a shorted FeCAP made of (001)-oriented Pca21 HfO<sub>2</sub> and Mo(110) electrodes (8 cation planes thick, bcc Mo strained to fit the film, abrupt single-domain model, polarization counted from cubic fluorite, with 1/2 O removed for each outermost cation at its top interface, polarized toward the top interface) was studied in PBEsol on r²SCAN+rVV10 geometries (remark: not checked against measurements), where its shift of the top interface's electron barrier from the stoichiometric interface's equals -1.25 eV.
a shorted FeCAP made of (001)-oriented Pca21 ZrO<sub>2</sub> and W(110) electrodes (8 cation planes thick, bcc W strained to fit the film, abrupt single-domain model, polarization counted from cubic fluorite, with 1/2 H added for each outermost cation at its top interface, polarized away from the top interface) was studied in RPBE on r²SCAN+rVV10 geometries (remark: not checked against measurements), where its shift of the top interface's electron barrier from the stoichiometric interface's equals -0.02 eV.